Computed values

Within DFT (LDA), RuRh$_{2}$Pd [#123] is found to have a DOS near E$_{F}$ (about ±0.2 eV) of 1.163 states/eV per atom and a mean Fermi speed of 4.327 10⁵ m/s.

Within DFT-HSE06, a (100)-oriented Zr$_{2}$Rh$_{2}$Au surface [#127] (7.3-Å-thick slab) (remark: doubtful: the cells may differ in a second way, such as a distortion that only some of them made, so their differences needn't come from the stated change) is found to have a DOS near E$_{F}$ (about ±0.2 eV) of 0.530 states/eV per atom.

Within DFT-r2SCAN, the (0001) surface of Sc4Pd2Ag [R-3m] (7.4 Å film) is found to have a DOS near E$_{F}$ (about ±0.2 eV) of 0.725 states/eV per atom.

Within DFT-HSE06, a (10$\bar{1}$0)-oriented Mg$_{2}$PdGa$_{3}$ surface [#194] (13.6-Å-thick slab) is found to have a DOS near E$_{F}$ (about ±0.2 eV) of 0.223 states/eV per atom.

a (10$\bar{1}$1)-oriented Pd$_{2}$Te$_{3}$ surface [#167] (5.8-Å-thick slab) was studied in HISS, where its DOS near E$_{F}$ (about ±0.2 eV) equals 0.417 states/eV per atom.

Within DFT-HSE06, a (001)-oriented CaLa$_{2}$Ni$_{4}$Ga$_{2}$ surface [#12] (8.0-Å-thick slab) is found to have a DOS near E$_{F}$ (about ±0.2 eV) of 0.494 states/eV per atom.

a (100)-oriented V$_{8}$Cr surface [#139] (8.8-Å-thick slab) was studied in DFT-PBEsol, where its DOS near E$_{F}$ (about ±0.2 eV) equals 1.220 states/eV per atom.

Within r²SCAN+rVV10, TiZn [#123] is found to have a DOS near E$_{F}$ (about ±0.2 eV) of 0.973 states/eV per atom and a mean Fermi speed of 3.173 10⁵ m/s.